DFT results

We ran ωB97X-D3(BJ) on gaseous ScEt2(NH2)⁺ (doublet, cation of: amidodiethylscandium) and found that its highest Hirshfeld spin population on one ethyl ligand is 0.86 and its amido ligand spin population (Hirshfeld) is 0.01.